Computed values

crystal; space group; method; result; expt.
VTcOF5; P2/c; r2SCAN+U; ρ 4.17 g cm⁻³; -
tetragonal cesium pertechnetate; I41/a; GGA-PBE; "ρ 3.58 g cm⁻³; E_hull (compound itself excluded from the hull) -267 meV/atom; energy of cohesion 5.14 eV/atom"; -
stannite Cu2MnSnS4; I-42m; r²SCAN; "ρ 4.38 g cm⁻³; E_hull (compound itself excluded from the hull) 6 meV/atom; energy of cohesion 3.86 eV/atom"; density = 4.32 g/cm³ (tetragonal, X-ray density)
Na2MgSiS4; Pc; r2SCAN+rVV10; "ρ 2.18 g cm⁻³; energy of cohesion 3.93 eV/atom"; -
hexagonal Ge4 Li1 Mn6 Sb2; P6/mmm; r²SCAN; "ρ 6.78 g cm⁻³; energy of cohesion 3.27 eV/atom; Fermi-level density of states 0.483 per eV per atom"; -
RbCaBi; P4/nmm; r2SCAN+rVV10; "ρ 4.40 g cm⁻³; energy of cohesion 2.75 eV/atom"; -
trigonal Be1 La2 O10 Si3; P32; r²SCAN; "ρ 4.48 g cm⁻³; E_hull (compound itself excluded from the hull) 9 meV/atom; energy of cohesion 6.71 eV/atom"; -
cubic perovskite lanthanum titanium trioxide; -; r²SCAN; "ρ 6.41 g cm⁻³; E_hull (compound itself excluded from the hull) 42 meV/atom; energy of cohesion 6.91 eV/atom; Fermi-level density of states 0.41 per eV per atom"; -
tetragonal Cu1 O2 Rb5 S1; P4/mmm; r2SCAN+rVV10; "ρ 3.44 g cm⁻³; E_hull (compound itself excluded from the hull) 11 meV/atom; energy of cohesion 3.08 eV/atom"; -
rhombohedral Cd1 F6 Pt1; R-3; GGA-PBE; "ρ 5.81 g cm⁻³; E_hull (compound itself excluded from the hull) -100 meV/atom; energy of cohesion 3.35 eV/atom"; density = 6.28 g/cm³ (LiSbF6 type, powder)
LiLuTe2; P-3m1; r²SCAN; "ρ 6.53 g cm⁻³; E_hull (compound itself excluded from the hull) 25 meV/atom; energy of cohesion 4.04 eV/atom"; -
rhombohedral niobium nitride; R-3m; r²SCAN; "ρ 8.22 g cm⁻³; E_hull (compound itself excluded from the hull) 145 meV/atom; energy of cohesion 6.80 eV/atom; Fermi-level density of states 0.40 per eV per atom"; "NbN (NaCl type, Fm-3m): cohesive energy = 7.405 eV per atom; NbN (fcc, Fm-3m): density = 8.4 g/cm³ (298 K)"
sulvanite Cu3NbTe4; P-43m; r²SCAN; "ρ 6.22 g cm⁻³; E_hull (compound itself excluded from the hull) -101 meV/atom; energy of cohesion 3.76 eV/atom"; -
rhombohedral Li2 O6 Si1 W1; R3; r²SCAN; "ρ 6.01 g cm⁻³; E_hull (compound itself excluded from the hull) 104 meV/atom; energy of cohesion 5.78 eV/atom"; -
Cu2CoO3; Pmmn; r2SCAN+U; "ρ 6.39 g cm⁻³; E_hull (compound itself excluded from the hull) 39 meV/atom"; -
triclinic Ca(ClO4)2·4H2O; P-1; r2SCAN+D3; "ρ 2.18 g cm⁻³; E_hull (compound itself excluded from the hull) 34 meV/atom"; density = 2.1 g/cm³